- amorphous InGaZnO_x (In/Ga/Zn molar ratio 3/1/1), O atom (bonded to 3 In at 2.07 to 2.08 Å), defect-free, melt-quenched sample 7: r2SCAN meta-GGA (remark: such values missed their lab check; a learned potential made the glass) C_Q (e²qQ/h) of ¹⁷O 5.63 MHz, electric field gradient asymmetry parameter 0.34
- amorphous ternary oxide containing gallium and zinc in a mole ratio of 1 to 2, O atom (bonded to 1 Ga and 3 Zn at 1.87 to 2.13 Å) (the lower in coupling of 2 such), defect-free, melt-quenched sample 7: r2SCAN meta-GGA (remark: such values missed their lab check; a learned potential made the glass) C_Q (e²qQ/h) of ¹⁷O -3.15 MHz, electric field gradient asymmetry parameter 0.73
- amorphous InGaZnO4 of low density (5.53 g/cm³), O atom (bonded to 2 In, 1 Ga and 1 Zn; 3.23 Å from the defect) at an O vacancy with one H 4.3 Å away (charge +1; as H on metal; the missing O was bonded to 3 Ga and 1 Zn; the metals nearest to the vacant site are Ga at 2.1 Å, Zn at 2.2 Å, Ga at 2.4 Å, Ga at 2.5 Å and Ga at 3.1 Å): HSE06 on r2SCAN geometries (remark: such values missed their lab check; a learned potential made the glass; the structure isn't a minimum in HSE06) C_Q (e²qQ/h) of ¹⁷O 3.72 MHz
- amorphous In-Ga-Zn oxide (In:Ga:Zn = 5:1:6), O atom (bonded to 2 In and 2 Zn; 3.72 Å from the defect) at an O vacancy (charge +2; the missing O was bonded to 2 In and 1 Ga; nearest metals Ga at 1.8 Å, In at 2.4 Å, In at 2.6 Å, Zn at 3.2 Å and In at 3.5 Å): r2SCAN meta-GGA (remark: such values missed their lab check; a learned potential made the glass) C_Q (e²qQ/h) of ¹⁷O 4.50 MHz, electric field gradient asymmetry parameter 0.21